First-principles data

[r²SCAN] Ba2HoReO6 (Fm-3m): average Ba Bader charge = 1.58 e, average Ho Bader charge = 2.13 e, average Re Bader charge = 2.57 e, average O Bader charge = -1.31 e
[r2SCAN+rVV10] orthorhombic K2CdBr3Cl (#71): average K Bader charge = 0.88 e, average Cd Bader charge = 1.13 e, average Br Bader charge = -0.72 e, average Cl Bader charge = -0.73 e
[r²SCAN] Ti8Bi (I4/mmm): average Ti Bader charge = 0.21 e, average Bi Bader charge = -1.49 e
[r²SCAN] PaOsPO (P4/nmm): average Pa Bader charge = 2.32 e, average Os Bader charge = -0.44 e, average P Bader charge = -0.56 e, average O Bader charge = -1.32 e
[r2SCAN+U] monoclinic LiNiOF2 (#14): average Li Bader charge = 0.91 e, average Ni Bader charge = 1.44 e, average O Bader charge = -0.72 e, average F Bader charge = -0.81 e
[r²SCAN] Rh13Al2 (P-1): average Rh Bader charge = -0.31 e, average Al Bader charge = 2.00 e
[r²SCAN] orthorhombic NbVNi (#74): average Nb Bader charge = 0.66 e, average V Bader charge = 0.37 e, average Ni Bader charge = -1.03 e
[r²SCAN] monoclinic Sc4Nb2Sn3N3 (#15): average Sc Bader charge = 1.59 e, average Nb Bader charge = 1.11 e, average Sn Bader charge = -0.97 e, average N Bader charge = -1.90 e
[r²SCAN] trigonal NbV8W3 (#156): average Nb Bader charge = 0.70 e, average V Bader charge = 0.18 e, average W Bader charge = -0.71 e
[r²SCAN] orthorhombic Sr7Al4Si9 (#42): average Sr Bader charge = 1.35 e, average Al Bader charge = 1.32 e, average Si Bader charge = -1.64 e
[r²SCAN] orthorhombic VCoPt (#63): average V Bader charge = 1.19 e, average Co Bader charge = -0.04 e, average Pt Bader charge = -1.15 e
[r²SCAN] rhombohedral Ag6Zn2Ga3 (#166): average Ag Bader charge = -0.13 e, average Zn Bader charge = 0.21 e, average Ga Bader charge = 0.12 e
[r2SCAN+rVV10] orthorhombic Cs2Cu2ZrS4 (#21): average Cs Bader charge = 0.80 e, average Cu Bader charge = 0.42 e, average Zr Bader charge = 1.92 e, average S Bader charge = -1.09 e
[r2SCAN+rVV10] trigonal Cs3AcU2S9 (#164): average Cs Bader charge = 0.83 e, average Ac Bader charge = 2.07 e, average U Bader charge = 2.19 e, average S Bader charge = -0.99 e
[r2SCAN+rVV10] rhombohedral Zn2In2Se5 (#160): average Zn Bader charge = 0.82 e, average In Bader charge = 1.17 e, average Se Bader charge = -0.80 e
[r²SCAN] tetragonal VNi5In (#123): average V Bader charge = 1.16 e, average Ni Bader charge = -0.30 e, average In Bader charge = 0.36 e
[r²SCAN] cubic BaTaS3 (#221): average Ba Bader charge = 1.55 e, average Ta Bader charge = 2.04 e, average S Bader charge = -1.20 e
[r²SCAN] monoclinic La3Ru2In3 (#12): average La Bader charge = 1.22 e, average Ru Bader charge = -1.06 e, average In Bader charge = -0.52 e
[r2SCAN+rVV10] monoclinic Na2Pa2HfSe6 (#12): average Na Bader charge = 0.86 e, average Pa Bader charge = 1.91 e, average Hf Bader charge = 1.89 e, average Se Bader charge = -1.24 e
[r2SCAN+U] TiNbO4 (Cm): average Ti Bader charge = 2.29 e, average Nb Bader charge = 2.66 e, average O Bader charge = -1.24 e
[r²SCAN] tetragonal HfTiSnO6 (#102): average Hf Bader charge = 2.75 e, average Ti Bader charge = 2.40 e, average Sn Bader charge = 2.61 e, average O Bader charge = -1.30 e
[r2SCAN+rVV10] K3Ac3SnS8 (R-3m): average K Bader charge = 0.82 e, average Ac Bader charge = 2.07 e, average Sn Bader charge = 1.68 e, average S Bader charge = -1.29 e
[r²SCAN] orthorhombic Ba2Pd5Sn3 (#72): average Ba Bader charge = 1.30 e, average Pd Bader charge = -0.67 e, average Sn Bader charge = 0.25 e
[r²SCAN] Bi(SO4)(OH) (P21/c): average Bi Bader charge = 2.16 e, average H Bader charge = 0.62 e, average S Bader charge = 4.08 e, average O Bader charge = -1.37 e
[r2SCAN+rVV10] Rb2CuAuI6 (C2/m): average Rb Bader charge = 0.85 e, average Cu Bader charge = 0.42 e, average Au Bader charge = 0.12 e, average I Bader charge = -0.37 e
[r²SCAN] rhombohedral scandium dihydrogen phosphate (#161): average Sc Bader charge = 2.25 e, average H Bader charge = 0.66 e, average P Bader charge = 3.89 e, average O Bader charge = -1.49 e
[r2SCAN+rVV10] monoclinic C5H5N3OS (#14): average C Bader charge = 0.53 e, average H Bader charge = 0.28 e, average O Bader charge = -1.24 e, average N Bader charge = -1.00 e, average S Bader charge = 0.18 e
[r²SCAN] BaIn4Sn3 (P4/mmm): average Ba Bader charge = 1.30 e, average In Bader charge = -0.03 e, average Sn Bader charge = -0.39 e
[r²SCAN] orthorhombic SrNi2GeN (#63): average Sr Bader charge = 1.41 e, average Ni Bader charge = 0.09 e, average Ge Bader charge = -0.26 e, average N Bader charge = -1.32 e
[r²SCAN] Pt4In (I4/m): average Pt Bader charge = -0.28 e, average In Bader charge = 1.11 e
[r²SCAN] monoclinic RbVOF4 (#14): average Rb Bader charge = 0.94 e, average V Bader charge = 2.46 e, average O Bader charge = -0.72 e, average F Bader charge = -0.67 e
[r²SCAN] rhombohedral Na3Y3NpS8 (#166): average Na Bader charge = 0.87 e, average Y Bader charge = 2.04 e, average Np Bader charge = 2.03 e, average S Bader charge = -1.34 e